Calculated properties

| compound | symmetry | method | remark | bulk modulus K [GPa] |
|---|---|---|---|---|
| NaGeSb | P3m1 | PET-MAD-S 1.6+D3(BJ) (machine-learned potential) | - | 32 |
| ZnLaLuSiO$_{6}$ | R3 | SevenNet-0 (machine-learned potential) | - | 160 |
| SrZr2Pt2 | I4/mmm | DFT (PBEsol) | - | 108 |
| NaLiTiF6 | P312 | DFT (PBEsol) | - | 51 |
| CoNi2Ga | P4/mmm | HSE06 hybrid DFT | doubtful | 141 |
| Cd3SnS4 | P4/mmm | HSE06 hybrid DFT | - | 72 |
| CdMg$_{3}$Se$_{2}$STe | Cm | PET-OMAD-S (machine-learned potential) | - | 46 |
| MgZn$_{2}$Cd$_{2}$Te$_{5}$ | P1 | DFT (PBEsol) | - | 43 |
| Li$_{6}$Cl$_{2}$IBr$_{3}$ | P1 | DFT (PBEsol) | - | 21 |
| MgZr$_{3}$ | Pmmn | SevenNet-l3i5 (machine-learned potential) | - | 81 |
| Ta$_{3}$Ni | Pm$\bar{3}$n | HISS | - | 224 |
| MgSc$_{2}$Se$_{4}$ | R$\bar{3}$m | rVV10 | - | 33 |
| Ti$_{2}$Ru$_{3}$P$_{2}$ | R3m | PET-MAD-S 1.6 (machine-learned potential) | - | 195 |
| Ga4InAlP2Sb4 | Cm | DFT (PBEsol) | - | 56 |
| In$_{5}$AlP$_{6}$ | P$\bar{4}$m2 | GFN1-xTB (tight binding) | - | 69 |
| Nb$_{2}$Zn | P4/nmm | DFT (PBEsol) | - | 149 |
| ScInGaAl$_{3}$P$_{6}$ | P3 | DFT (PBEsol) | - | 78 |
| LaY$_{2}$InN | P4/mmm | PET-OMAD-S (machine-learned potential) | - | 79 |
| In$_{2}$NbVO$_{8}$ | P2 | DFT (PBEsol) | - | 171 |
| RbIrSe$_{2}$ | R$\bar{3}$m | PET-OMat-S+D3(BJ) (machine-learned potential) | - | 59 |
| Ba2HFBr2 | P-4m2 | DFT (PBEsol) | - | 39 |
| Zn3BiI3 | Pm | PET-OMAD-S (machine-learned potential) | - | 17 |
| Cs2ZrBr5Cl | Cm | PET-OMAD-S (machine-learned potential) | - | 11 |
| InAl$_{2}$SeS$_{2}$ | C2/m | PET-OMat-S+D3(BJ) (machine-learned potential) | - | 25 |